Computed values

r2SCAN ΔSCF gives the In-Si pair (In_Ga–Si_Ga) in beta-Ga2O3 (C2/m) (charge +1, on the Ga site with 6 O at 1.94 to 2.07 Å and the Ga site with 4 O at 1.84 to 1.87 Å, atom: Si with 4 O at 1.64 to 1.66 Å, part of the defect) (remark: such values missed their lab check; the frozen core may make Si's shifts 10 to 20% too large) a Si 2p BE shift referenced to the silicon-on-gallium defect with charge +1 of 0.00 eV, an initial-state Si 2p binding-energy shift with respect to the Si_Ga defect with charge +1 of -0.01 eV and a final-state component of the Si 2p CLS (vs. Si_Ga with q = +1) of 0.01 eV. optB88-vdW on rev-vdW-DF2 geometries predicts that an ordered monolayer of the phosphonic acid C18H39O3P (R-PO(OH)2 → RPO3H* + ½ H2, R = octadecyl) on clean Nb(110) single-crystal surface (surface density 4.34 molecules per nm², 1 in each cell) (remark: not checked against measurements) has an average reaction energy per adsorbate (uncoated surface and gas as reference, negative = favourable) of -5.21 eV. r2SCAN on r2SCAN+rVV10 geometries gives a surface Ni atom (bonded to 5 Si, and to Al of the adsorbate; 0.2 Å below the adsorbate-free surface's top heavy atom) beside intact adsorbed AlMe2(OiPr) on bare NiSi(010), in the setting Pnma, whose b is the shortest axis (coverage 0.44 per nm²) (remark: the thin slab distorts; the surface is metastable, as it has a lower form; at best metastable, as a reacted form is lower) an initial-state Bader charge of Ni (no core hole) of -0.76 e and a q_Bader(Ni) with the core hole (hole charge included) of -0.36 e. harmonic transition-state theory on rev-vdW-DF2 predicts that the transfer of one hydrogen atom from HCN* to the surface, leaving CN*, on Al/Ir-terminated IrAl(110) at an initial coverage of 15.6 Al* per nm² (surface cell area 1.02 nm²) (remark: this method missed its lab check on clean surfaces' barriers; the surface itself rearranges) has a base-10 logarithm of the per-site reverse rate constant in s⁻¹ at 300 °C and unit coverages of 3.3. r2SCAN+rVV10 predicts that the reaction Si-O + H2 → Si-H + H-O of one molecule with one Si-O bond in Zn2SiO4 in non-crystalline form (a single Si–O bond of 1.62 Å picked for a low-lying TS, where the attacked Si has 4 O neighbours and the leaving O has 1 Si and 2 Zn, inclined at 120° and 141° to the bond, in the reacted structure) (remark: a learned potential made the glass; other bonds change too; reducing the cations instead may be far more favourable; the attacked bond doesn't fully break) has a distance between the attacked Si and the leaving O of 1.82 Å, a distance between the attacked Si and the attacking H of the molecule of 1.58 Å, a distance d(H–H) between the molecule's attacking atom and the atom being transferred of 2.03 Å and a distance of the transferred hydrogen atom from the leaving oxygen atom of 1.00 Å. rev-vdW-DF2//r2SCAN+rVV10 predicts that the removal of one surface atom as TiO2(g) on TiSi2(C54)(001), rearranged from the bare surface, at 15.3 adsorbed O per nm² (1.57 nm² surface cell) (remark: not checked against measurements; a rebuilt layer, which a real surface needn't reach; an upper bound) has a minimum removal energy over the sites sampled, any ligands coming from the surface of 7.58 eV. r2SCAN gives an O atom (bonded to 1 In and 2 Ga; 3.93 Å from the defect) at an O vacancy (charge 0; the missing O was bonded to 1 In and 2 Ga; nearest metals Ga at 1.8 Å, In at 1.8 Å, Ga at 2.6 Å, Ga at 3.3 Å and Ga at 3.3 Å) in a-In–Ga–Zn–O with cation ratio In:Ga:Zn = 1:4:1 (remark: such values missed their lab check; a learned potential made the glass) a ¹⁷O C_Q of 6.15 MHz and an asymmetry parameter η of the electric field gradient tensor of 0.30. rev-vdW-DF2 predicts that gaseous Al(C9H16NO2)3 (C9H16NO2 has SMILES CCOCCN=C(C)C=C(C)[O-]) (from the crystal with space group P21/c, 4 formula units per primitive cell, hypothetical packing copied from the Ga analogue) has a permanent dipole moment of 2.63 D, an average aluminum–oxygen bond length of 1.882 Å and an average aluminum–nitrogen bond length of 2.049 Å. r2SCAN+rVV10 gives a Mo-for-Hf substitution (Mo_Hf) in 1T-HfS2 (P-3m1) (remark: the spin is unsure) a N_unpaired (q = +2) of 0.0, a N_unpaired (q = +1) of 1 and a N_unpaired (q = 0) of 2. PBEsol on HSE06 geometries predicts that the Mg-Sr pair (Mg_Hf–Sr_Hf) in ZrHfO4 (Pc) (polar orthorhombic phase, Hf and Zr in alternate (001) planes, charge -1, spin 1/2, about C1 symmetry, nucleus: Sr with 7 O at 2.32 to 2.49 Å, part of the defect, 3.2 Å from the atom with the most spin) (remark: this charge is never the stable one; the isotropic part lacks core polarization) has a ⁸⁷Sr Fermi contact constant a of -8.41 MHz and a dipolar hyperfine coupling constant T of ⁸⁷Sr (A∥ = a_iso + 2T) of -3.70 MHz. r2SCAN on HSE06 geometries predicts that the N-Y pair (N_O–Y_Zr) in monoclinic ZrO2 (P21/c) (charge +1, spin 1/2, on the O site with 3 Zr at a mean 2.09 Å, about C1 symmetry, nucleus: Y with 6 O at 2.17 to 2.32 Å and 1 N at 3.02 Å, part of the defect, 3.02 Å from the atom with the most spin) (remark: the isotropic part lacks core polarization) has an isotropic part of the ⁸⁹Y hyperfine tensor of 0.08 MHz and an anisotropic ⁸⁹Y hyperfine parameter b (A∥ = a + 2b) of -0.06 MHz. r2SCAN predicts that layered hexagonal (held flat) Zn0.67Mg0.33O with Zr on 4.17% of the cation sites and compensating vacancies on 4.17% of the cation sites (stress-free, one quasi-random Zn28Mg16Zr2O48 cell) (remark: not checked against measurements) has a cell length a of 3.457 Å and a unit-cell dimension along the c axis of 4.387 Å. CCSD(T)//ωB97X-D3(BJ) gives gaseous GeCl3(NHMe) (name: trichloro(methylamino)germane) (remark: not checked against measurements) a vertical IP of 9.94 eV, an IP_ad of 9.15 eV, an EA (adiabatic) of 1.31 eV and an anion vertical electron detachment energy (VEDE) of 3.20 eV. ωB97M-V/SMD//B3LYP-D4 predicts that the first transition state in the aqueous cleavage of the Ge-O bond of Ge(OH)3-OSiH3 (a cluster model of SiGe's oxide) by HF2⁻ (2 further explicit waters, etchant at 1 mol/L, associative path; at this point: Ge-F forms) has a WBI of the Ge–O bond to the leaving group of 0.68, an intrinsic atomic orbital (IAO) charge on the Ge center of 1.75 e, a leaving-oxygen IAO charge of -1.00 e and a Wiberg index of the developing Ge···F bond of 0.16. harmonic transition-state theory on RPBE//rev-vdW-DF2 predicts that Al(CH3)2Cl* → Al(CH3)Cl* + CH3* on PF3-precovered (3.0 nm⁻²) Al/Rh-terminated RhAl(110) (surface cell area 1.01 nm²) (remark: may be too fast, as any rise to the separated fragments isn't counted; the reactant is unbound in this method, so this means little) has a log10(kf/s⁻¹) at 200 °C of 12.1, a log10(kf/s⁻¹) at 300 °C of 12.2 and a log10(kf/s⁻¹) at 400 °C of 12.3. PBEsol on r2SCAN geometries gives Mo diffusion by exchange with a vacancy in cubic Al2Pt (Fm-3m) (on the Al sublattice, in a pair with one Al vacancy) (remark: not checked against measurements) a solute–vacancy binding enthalpy at 0 K (positive when the pair is bound) of 0.12 eV. r2SCAN+rVV10//rev-vdW-DF2 predicts that the surface reaction (CH3)3CNH2_ads → (CH3)3CNH_ads + H_ads on Mo(110) with 10.7 × 10¹⁴ cm⁻² of preadsorbed F (surface cell area 1.12 nm²) (remark: the same calculation in rev-vdW-DF2 missed its lab check on clean surfaces' barriers; the layer has a lower arrangement that the search missed; the layer rearranges into a higher form than its reference, and a lower one may exist) has a coverage-induced shift of the transition-state energy from its clean-surface value, both relative to the gas phase of 0.23 eV. RPBE//rev-vdW-DF2 predicts that the reaction Cu(P(CH3)3)(Cp)* → Cu(P(CH3)3)* + (Cp)* on Al-terminated θ-CuAl2(001) precovered with 15.9 Al per nm² (surface cell area 1.83 nm²) (remark: the saddle has no imaginary mode on a rigid slab; the saddle is mainly another motion than the bond's breaking) has an ETS relative to the gas-phase reactant of -0.41 eV and a coverage-induced shift of the transition-state energy from its clean-surface value, both relative to the gas phase of 0.05 eV. B3LYP-D4/C-PCM with 12 explicit outer waters predicts that [Pt(C2H3O2)(OH)3(H2O)2] (solvent: water) (octahedral, singlet, ligand bound by 1 carboxyl O; ligand, in any protonation state: acetate) has a mean length of the Pt–O bonds to the ligand's carboxyl donors of 2.041 Å, a mean Pt–OH bond distance of 1.995 Å, a mean Pt–O(water) bond distance of 2.061 Å, a nHB donated to outer-shell waters of 6 and a number of hydrogen bonds accepted from outer-sphere water molecules of 5. HSE06 predicts that Ir on Si's site in 4H-SiC (P63mc) (4H polytype, charge 0, spin 1/2, on the hexagonal site of Si, about Cs symmetry, nucleus: C with 3 Si at 1.84 to 1.86 Å and 1 Ir at 2.05 Å, 2.05 Å from the atom with the most spin) has an isotropic ¹³C hyperfine coupling constant of 29.0 MHz, a ¹³C anisotropic hyperfine parameter b (A∥ = a + 2b) of 12.1 MHz, a N↑ − N↓ in the atom's Voronoi cell of 0.135 electrons, a l = 0 projected spin population in the atom's PAW sphere of 0.006 electrons and a l = 1 component of the spin population in the atom's PAW sphere of 0.061 electrons. HSE06-D3//r2SCAN+rVV10 gives AlMe2(OiPr) adsorbed on a free monolayer of WSe2 (coverage 0.66 per nm², intact) (remark: not checked against measurements; counts from the monomer, though the vapour can be largely dimers) a ΔE_ads (negative means binding) of -1.02 eV. HSE06 ΔSCF on r2SCAN geometries gives a Zn atom (neighbours O at 1.89 and 1.89 Å; H at 1.60 Å; nearest metal Zn at 2.81 Å; 1.6 Å from the defect) at an O vacancy holding two H (charge 0; as two H on metals; the missing O was bonded to 2 In and 2 Zn; nearest metals Zn at 1.9 Å, In at 2.2 Å, In at 2.5 Å, Zn at 2.7 Å and Zn at 3.6 Å) in amorphous indium zinc oxide with an atomic In:Zn ratio of 1:5 (remark: not checked against measurements; a learned potential made the glass) a ΔBE(Zn 2p) relative to the Zn mean in the defect-free film of 0.99 eV. HSE06-D3(BJ)//r2SCAN+rVV10 predicts that the etch step H(g) → H (on the site's neighbour Si), with the surface's Si-Si parted (the first reaction of H• near the Ge-Si back bond of (*Ge)(*Si)(*SiCl)GeCl) on chlorine-passivated Si0.5Ge0.5(100)-2×1 surface with a single Cl bonded to every dimer atom (near the site: one Si that starts bonded to Si at 2.35, Si at 2.37, Si at 2.38 and Ge at 2.41 Å, 1.22 nm² cell) (remark: its k-points omit Γ, so the gap may be too wide; one random arrangement of the alloy) has a calculated energy gap Eg of the thin slab with its surface states prior to the reaction of 1.89 eV, a highest occupied level of the slab relative to the vacuum level before reaction of -6.59 eV, a slab LUMO energy vs. vacuum before the reaction step of -4.70 eV and a calculated band gap of the thin slab with adsorbed products, including surface states of 1.05 eV. r2SCAN molecular dynamics gives a recoiling O atom in Si2N2O (sinoite structure, axes c < b < a, bonded to 2 Si, 200-atom cell at 0 K, kicked about 3° off [010], 74° from pointing at a bonded neighbour, on a line that passes 1.6 Å from the Si atom 0.4 Å ahead) (remark: this method missed its lab check in oxides; from the kinematics of one head-on collision with a free atom) a threshold Xe ion energy for any lasting displacement damage of 46.5 eV and a minimum electron kinetic energy to reach the recoil threshold for any residual lattice damage of 118 keV. r2SCAN on r2SCAN+rVV10 geometries predicts that a Cl atom (bonded to Al of the surface) of reacted SiMe2Cl2 (split into C2H6ClSi (on O) and Cl (on Al)) on bare α-Al2O3(0001) (coverage 0.73 per nm²) (remark: other products may be lower) has an initial-state Bader charge of Cl (no core hole) of -0.84 e, a q_Bader(Cl) with the core hole (hole charge included) of 0.02 e and an increase in the adsorbate's Bader electron population with the core hole (an overestimate of the charge transfer) of 0.13. optB86b-vdW on r2SCAN geometries predicts that interstitial Rh in ZrN (Fm-3m) (remark: not checked against measurements; it pushes an atom of N off its site) has a dissolution energy of Rh, referenced to bulk Rh of 7.90 eV. PBEsol ΔSCF on r2SCAN+rVV10 geometries gives an N atom (bonded to 2 C and Si; one of 2 alike) of intact adsorbed SiH2(NEt2)2 on uncovered (0001) face of ruthenium (surface concentration Γ = 0.63 nm⁻²) (remark: its lab check passed, but had no case like this; at best metastable, as a reacted form is lower) a N 1s binding energy (referenced to the Fermi level, calibrated to one measured line) of 398.38 eV. HSE06 gives a Ti-for-Mg substitution (Ti_Mg) in cubic CdMg3Te4 (P-43m) (alloy with an ordered atomic arrangement) (remark: spin-orbit coupling matters here, and is left out; less sure for a partly filled d or f shell; a charge may not be stable; the host's gap may be too narrow; this method missed its lab check) a double donor level (2+/1+) above Ev of 0.12 eV and a double donor level (2+/1+) below Ec of 2.63 eV. r2SCAN ΔSCF on HSE06 geometries predicts that a Si atom (bonded to 4 O at 1.60 to 1.64 Å; 4.8 Å from the defect's centre; 4.0 Å into the amorphous SiO2 from the other interface) at interstitial C (charge 0; 5.7 Å into the amorphous SiO2 from the interface) in a stack of SiO2 on 4H-SiC(1-100) (remark: atoms' shifts narrowly missed their lab check; one small model of the interface; the frozen core made Si's shifts 12% too large in test molecules; includes this model's interface dipole) has a Si 2p binding energy shift with respect to the average in the interior of defect-free 4H-SiC of 2.64 eV. HSE06-D3(BJ)//r2SCAN+rVV10 predicts that the reaction Y(OCH3)2* + F* + CH3OH(g) → Y(OCH3)3* + HF(g) at a top Y atom (originally bonded to 3 O and 3 F) on fluorinated bixbyite Y2O3(111), with 3.1 F per nm² (1.94 nm² cell) (remark: not checked against measurements) has a reaction energy ΔE for taking up the ligand of 0.49 eV. r2SCAN-D4//ωB97X-D3(BJ) predicts that gaseous Te(NEtMe)2 (name: bis(ethylmethylamido)tellurium) (remark: not checked against measurements; the ion is at best metastable) has an IP_ad of 6.70 eV. r2SCAN predicts that a Si vacancy near the SiO2/relaxed Si0.5Ge0.5(001) interface (4.9 Å into Si0.5Ge0.5 from interface 2, site bonded to 2 Ge + 2 Si, EF at the Si0.5Ge0.5 VBM, against Si) (remark: one site in one model; the defect moves or rebonds away from this site; its rebonding leaves an atom further out short of a bond; not checked against measurements) has a formation energy, charge state -2 of 2.77 eV.